Within r2SCAN+rVV10, C30H30CoF6N6O2 in P-1 is found to have a magnetic moment of 0.04 μB/atom.